## ordered LaPdPtGa₁.₅Al₁.₅ (P3̄m1)
PBE results
remark: doubtful: it includes the strain energy of another functional's geometry
mixing energy relative to La₂Pd₄Ga₃Al₃ and La₂Pt₄Ga₃Al₃ in the P6/mmm structure: -4.648 meV per atom